Computed values

formula	space group	theory	remark	highest zone-center phonon frequency [cm-1]
Ir2InGa	P4/mmm	GGA-PBEsol	without LO-TO splitting	229